Pt₄Se₇Te [P3m1, No. 156]
functional: HSE06+D3(BJ)
calculated band gap: 0.00 eV

C₈H₄Cl₂O₂ [C2/c, No. 15]
functional: rVV10
formation energy: -0.21 eV/atom

S₂Se₄Sn₃Te₂W [Pm, No. 6]
functional: r²SCAN+rVV10
mean distance from the Sn site to its 6 nearest neighbours: 2.739 Å

AgCuMn₄Pt₂ [C222, No. 21], +2% isotropic strain within the (001) plane
functional: PBEsol
magnetic moment: 0.02 μB/atom

Al₅CoNi₃Pt [I4/mmm, No. 139]
functional: MACE-MPA-0 (machine-learned potential)
bulk modulus: 181 GPa

Cd₃MgSeTe₃ [Cm, No. 8]
functional: PET-OMAD-S+D3(BJ) (machine-learned potential)
shear modulus (Hill average): 11.90 GPa
Young's modulus (Hill average): 32.80 GPa
Poisson's ratio (Hill average): 0.379
longitudinal speed of sound in a polycrystal: 3.331 km/s
transverse speed of sound in a polycrystal: 1.472 km/s
elastic Debye temperature: 157.3 K

Pb₃Ru₇ [C2/m, No. 12]
functional: PET-OMAD-S (machine-learned potential)
remark: without LO-TO splitting
highest zone-center phonon: 217 cm-1

In₄O₈Si [C2/m, No. 12], P = 8 GPa
functional: r²SCAN
lattice constant a: 12.62 Å
lattice constant b: 3.116 Å
lattice constant c: 9.880 Å
density: 6.563 g/cm³
mean distance to the nearest neighbour: 1.945 Å
shortest distance from Si to its first shell of neighbours: 1.693 Å